{"formula": "amorphous indium zinc oxide with an atomic In:Zn ratio of 5:1", "case": "In atom (bonded to 5 O; to 6 O without the defect; 2.36 Å from the defect) at an O vacancy (charge +2; the missing O was bonded to 4 In; nearest metals In at 2.4 Å, In at 2.4 Å, In at 2.5 Å, In at 2.6 Å and Zn at 3.7 Å)", "xc": "r2SCAN", "remark": "such values missed their lab check, which had only other elements; a learned potential made the glass", "quadrupole coupling C_Q of ¹¹⁵In [MHz]": 280, "field-gradient asymmetry η": 0.03}
{"formula": "amorphous In-Ga oxide (In:Ga = 2:1)", "case": "In atom (bonded to 5 O; to 6 O without the defect; 2.97 Å from the defect) at interstitial H (charge +1; as a hydroxyl; nearest metals In at 2.4 Å, In at 2.4 Å, In at 3.0 Å, Ga at 3.1 Å and Ga at 3.1 Å)", "xc": "HSE06 on r²SCAN geometries", "remark": "such values missed their lab check, which had only other elements; a learned potential made the glass; the sign means little, as η is near 1", "quadrupole coupling C_Q of ¹¹⁵In [MHz]": -366}
{"formula": "amorphous In-Ga-Zn oxide (In:Ga:Zn = 1:2:1)", "case": "In atom (bonded to 5 O; 3.81 Å from the defect) at interstitial H (charge -1; as a hydroxyl; nearest metals Ga at 2.3 Å, Ga at 2.3 Å, Zn at 2.8 Å, Zn at 3.0 Å and In at 3.0 Å)", "xc": "HSE06 on r²SCAN geometries", "remark": "such values missed their lab check, which had only other elements; a learned potential made the glass; metals trap two of the electrons, and in HSE06 such forms are almost never as stable as charge +1; includes a lasting rearrangement of the glass; the sign means little, as η is near 1", "quadrupole coupling C_Q of ¹¹⁵In [MHz]": -257}
{"formula": "amorphous indium gallium oxide with an atomic In:Ga ratio of 1:1", "case": "In atom (bonded to 5 O; 3.78 Å from the defect) at an O vacancy holding one H (charge +1; as H on metal; the missing O was bonded to 3 Ga; nearest metals Ga at 1.7 Å, Ga at 2.0 Å, Ga at 2.3 Å, Ga at 3.3 Å and In at 3.5 Å)", "xc": "HSE06 on r²SCAN geometries", "remark": "such values missed their lab check, which had only other elements; a learned potential made the glass", "quadrupole coupling C_Q of ¹¹⁵In [MHz]": -169}
{"formula": "amorphous In-Zn oxide (In:Zn = 2:1)", "case": "In atom (neighbours O at 2.08, 2.08, 2.09, 2.21 and 2.25 Å; nearest metal In at 3.14 Å; 2.89 Å from the defect) at interstitial H (charge +1; as a hydroxyl; nearest metals Zn at 2.4 Å, In at 2.6 Å, Zn at 2.8 Å, In at 2.9 Å and In at 2.9 Å)", "xc": "HSE06 on r²SCAN geometries", "remark": "such values missed their lab check, which had only other elements; a learned potential made the glass", "quadrupole coupling C_Q of ¹¹⁵In [MHz]": 325, "field-gradient asymmetry η": 0.27}
{"formula": "amorphous multicomponent oxide with In, Ga and Zn cations in a mole ratio of 5:1:6", "case": "In atom (bonded to 6 O at 2.08 to 2.38 Å), quenched, defect-free, sample ID 5", "xc": "HSE06 on r²SCAN geometries", "remark": "such values missed their lab check, which had only other elements; a learned potential made the glass", "quadrupole coupling C_Q of ¹¹⁵In [MHz]": 181}
{"formula": "amorphous multicomponent oxide with In, Ga and Zn cations in a mole ratio of 2:1:3", "case": "In atom (bonded to 6 O; to 5 O without the defect; 3.90 Å from the defect) at an O vacancy (charge +2; the missing O was bonded to 3 In and 1 Zn; nearest metals In at 2.3 Å, In at 2.3 Å, In at 2.4 Å, Zn at 2.8 Å and Zn at 3.3 Å)", "xc": "r2SCAN", "remark": "such values missed their lab check, which had only other elements; a learned potential made the glass", "quadrupole coupling C_Q of ¹¹⁵In [MHz]": -201, "field-gradient asymmetry η": 0.84}
{"formula": "amorphous multicomponent oxide with In, Ga and Zn cations in a mole ratio of 4:1:1", "case": "In atom (bonded to 6 O; to 4 O without the defect; 3.11 Å from the defect) at interstitial H (charge -1; as a hydroxyl; nearest metals In at 2.6 Å, In at 2.6 Å, In at 2.7 Å, Ga at 3.1 Å and In at 3.1 Å)", "xc": "HSE06 on r²SCAN geometries", "remark": "such values missed their lab check, which had only other elements; a learned potential made the glass; metals trap two of the electrons, and in HSE06 such forms are almost never as stable as charge +1; includes a lasting rearrangement of the glass", "quadrupole coupling C_Q of ¹¹⁵In [MHz]": -275}